When LiFeSn2O6 in R3, #146 is calculated with PBEsol (remark: not the ground state; without LO-TO splitting), the highest zone-center phonon frequency is 630 cm-1. We ran GLLB-SC on Ti2CN4 in P-3m1, #164 and found that its hole mass (harmonic mean over directions) is 3.265 m_e. When AlRh6Si4 in P-6m2, #187 is calculated with PET-MAD-S 1.6 (machine-learned potential), the bulk modulus is 203 GPa. We ran r²SCAN on TiNiAs in P63/mmc (on the lattice of HfNiAs) and found that its density of states within about 0.2 eV of the Fermi level is 0.713 states/eV per atom, its spin polarisation near the Fermi level is 6.89 % and its largest spin moment on one atom is 0.113 μB. We ran AM05 on BaCa5Ga2O2 in I4/mmm, #139 and found that its density of states within about 0.4 eV of the Fermi level is 0.464 states/eV per atom. When AgTaWMo in Pm, #6 is calculated with PBEsol, the theoretical band gap is 0.0 eV. When Hf3ScTi4P4 in I4mm, #107 is calculated with MACE-MPA-0 (machine-learned potential) (remark: without LO-TO splitting), the highest zone-center phonon frequency is 339 cm-1. When SrSnSeO6 in P312, #149 is calculated with r2SCANh, the theoretical band gap is 3.9 eV. When Ag2GeSiTe4 in Fmm2 is calculated with r²SCAN, the formation energy is 0.0 eV/atom. We ran r²SCAN on MnPb2 in I4/mcm (on the lattice of MnSn2) and found that its theoretical band gap is 0.0 eV. When RbCsAg3AuP2 in Cm is calculated with TM, the hole mass (harmonic mean over directions) is 0.290 m_e and the energy of mixing from RbCsAu4P2 and RbCsAg4P2 in the I-4m2 structure is -3.489 meV/atom. We ran GLLB-SC on SrSnF6 in Fm-3m, #225 and found that its mean electron effective mass is 0.97 m_e. When YScO3 in Imma is calculated with OFR2, the formation energy is -3.6 eV/atom. When Cd4TeS3 in P-43m, #215 is calculated with PET-OMAD-S (machine-learned potential), the mean lattice thermal conductivity at 300 K is 5.811 W/(m K) and the mean lattice thermal conductivity at 300 K with a single isotope of each element is 5.918 W/(m K). We ran PBEsol on GeSi4C5 in I-4, #82 and found that its transverse speed of sound in a polycrystal is 6.851 km/s and its elastic Debye temperature is 1021 K. We ran PBEsol on Ba4LiZn in P4/mmm, #123 and found that its resistivity times mean free path, ρλ (in the basal plane) is 19.55 10⁻¹⁶ Ω m², its resistivity times mean free path, ρλ (along c) is 60.22 10⁻¹⁶ Ω m², its Poisson's ratio (Hill average) is 0.196, its longitudinal speed of sound in a polycrystal is 2.471 km/s, its transverse speed of sound in a polycrystal is 1.520 km/s and its elastic Debye temperature is 142.9 K.